Computed values

## MnNbO3 (P-1)
r2SCAN+U results
enthalpy of formation: -2.54 eV atom⁻¹

## ordered Cd0.25Zn0.75Se (P-43m)
DFT (r2SCAN) results
hole Fröhlich mass: 0.71 mₑ
electron Fröhlich mass: 0.12 mₑ

## TaNbC2 (P4/mmm)
PBEsol with spin–orbit coupling results
energy of the highest-frequency phonon mode: 84 meV

## Ge7Si25 (P1), holes
HSE06 with spin–orbit coupling results
thermopower at 600 K for a doping level of 1e+18 cm⁻³: 586 uV/K
thermopower at 600 K for a doping level of 1e+19 cm⁻³: 390 uV/K
thermopower at 600 K for a doping level of 1e+20 cm⁻³: 204 uV/K
thermopower at 600 K for a doping level of 1e+21 cm⁻³: 61 uV/K

## LaF3 (P63cm)
DFT (r2SCAN) results
remark: has imaginary modes
low-frequency dielectric constant: 14.9
measured: LaF3 (hexagonal, P-3c1): static permittivity = 13

## MnPSe3 (C2/m), at 300 K
r2SCAN+rVV10 results
phonon frequency below which 50% of the heat is carried for a grain size of 100 nm: 45 cm-1
phonon frequency below which 90% of the heat is carried for a grain size of 100 nm: 100 cm-1

## LaY7O12 (I212121), n-type carriers
r2SCAN with spin–orbit coupling results
(PF/τ)_max (300 K): 3.0 ×10¹⁰ W/(m K² s)
(PF/τ)_max (600 K): 7.9 ×10¹⁰ W/(m K² s)
(PF/τ)_max (900 K): 12 ×10¹⁰ W/(m K² s)

## Ag2P2O7 (C2/c), at 300 K
DFT (r2SCAN) results
single-grain lattice thermal conductivity κl (a axis, 100 nm grain): 2.5 W/m·K
single-grain lattice thermal conductivity κl (b axis, 100 nm grain): 1.6 W/m·K
c-axis lattice thermal conductivity of a single 100 nm grain: 2.1 W/m·K

## CsAs4F13 (I-4), hole carriers
r2SCAN with spin–orbit coupling results
remark: The holes are so heavy that they may hop rather than move in bands, which the calculation assumes
thermopower at 600 K for a doping level of 1e+18 cm⁻³: 779 uV/K
thermopower at 600 K for a doping level of 1e+19 cm⁻³: 580 uV/K
thermopower at 600 K for a doping level of 1e+20 cm⁻³: 382 uV/K
thermopower at 600 K for a doping level of 1e+21 cm⁻³: 183 uV/K

## SrYAuTe3 (P21/m), holes
r2SCAN with spin–orbit coupling results
remark: The undoped crystal's own electrons and holes change the coefficient by 10 μV/K or more up to 10¹⁸ per cm³ at 600 K and up to 10¹⁹ at 900 K, and the second set's often at heavier doping and lower temperature too. Those values hang on the gap, and on giving electrons and holes the same relaxation time. r2SCAN usually makes a gap too narrow. HSE06 gives these bands a gap of 0.79 eV
thermopower at 900 K for a doping level of 1e+18 cm⁻³: 21 uV/K
thermopower at 900 K for a doping level of 1e+19 cm⁻³: 308 uV/K
thermopower at 900 K for a doping level of 1e+20 cm⁻³: 188 uV/K
thermopower at 900 K for a doping level of 1e+21 cm⁻³: 57 uV/K

## CuPdP2O7 (C2/c)
DFT (r2SCAN) results
avg. on-site spring constant k of Cu: 214 N/m
avg. on-site spring constant k of Pd: 334 N/m
avg. on-site spring constant k of P: 972 N/m
avg. on-site spring constant k of O: 372 N/m

## CdSeO4·H2O (P21/c), electrons
r2SCAN with spin–orbit coupling results
thermopower at 900 K for a doping level of 1e+18 cm⁻³: -531 uV/K
thermopower at 900 K for a doping level of 1e+19 cm⁻³: -334 uV/K
thermopower at 900 K for a doping level of 1e+20 cm⁻³: -153 uV/K